First-principles data

[r2SCAN on r2SCAN+rVV10 geometries] a-SiO2, reaction Si-O + HBr → Si-Br + H-O of one molecule with one Si-O bond, single reaction site picked for a low TS: breaking bond 1.64 Å, first shell of attacked Si 4 O, first shell of leaving O 2 Si, angle at leaving atom 128° (remark: the same calculation in r2SCAN+rVV10 missed its lab check on reaction energies; a learned potential made the glass): energy of the product minus that of the free molecule plus the empty glass = 0.32 eV